Compound & Symmetry & System & Functional & Remark & Result \\
\hline
beta-cristobalite silica & Fd-3m, no. 227 & uniaxial strain ∥ [111]: +4.5%, transverse dimensions constant & Tersoff (force field) & - & energy relative to the unstrained cell 19.95 meV/atom; uniaxial stress, positive in tension 7.702 GPa \\
Ta2TiMoSi4 & Pmm2 & -0.5% uniaxial strain along [010] & SevenNet-l3i5 (machine-learned potential) & - & energy relative to the unstrained cell 0.177 meV/atom; uniaxial stress, positive in tension -0.712 GPa \\
Sr2CoB2O6 & C2/m & +3% biaxial strain in the (001) plane & PET-OMat-S (machine-learned potential) & - & energy relative to the unstrained cell 15.10 meV/atom; mean in-plane stress, positive in tension 6.209 GPa \\
TiVGe & I4/mmm, no. 139 & applied [100]–[001] shear of +6.75% & MACE-MPA-0 (machine-learned potential) & - & energy relative to the unstrained cell 15.98 meV/atom; shear stress 4.824 GPa \\
pyrite-type PbO2 & Pa-3 & +3% uniaxial strain along [001] & LDA & - & energy relative to the unstrained cell 4.768 meV/atom; uniaxial stress, positive in tension 3.961 GPa \\
KSbI4 & C2/m & +1.5% biaxial strain in the (100) plane, other dimensions held & rev-vdW-DF2 & - & energy relative to the unstrained cell 1.586 meV/atom; mean in-plane stress, positive in tension 0.395 GPa \\
nickel digermanide & Cmce, no. 64 & under biaxial strain of -2% in the (010) plane & GGA-PBEsol & doubtful & energy relative to the unstrained cell 9.019 meV/atom \\
Hg3Zn3S4Se2 & P3m1, no. 156 & +1.5% [11-20] uniaxial strain & GGA-PBEsol & - & energy relative to the unstrained cell 0.734 meV/atom; uniaxial stress, positive in tension 0.778 GPa \\